Calculated properties

Within HSE06, trigonal In$_2$Al$_4$As$_5$Bi (P3m1) (-2.25% biaxial strain parallel to (0001), zero out-of-plane strain) is found to have a theoretical smallest direct gap of 0.581 eV, an energy relative to the unstrained cell of 13.64 meV/atom and a mean in-plane stress, positive in tension of -3.877 GPa.
C20H20S2 (P-1) (at 1 GPa) was studied in HSE06+D3 (remark: doubtful), where its hole mass (harmonic mean over directions) equals 2.656 m_e.
Within revTPSS, HfAg3 (P4/nmm) is found to have a density of states within about 0.2 eV of the Fermi level of 0.431 states/eV per atom.
Within rev-vdW-DF2, trigonal LuHBrI (P-3m1) is found to have an energy of formation of -1.50 eV/atom.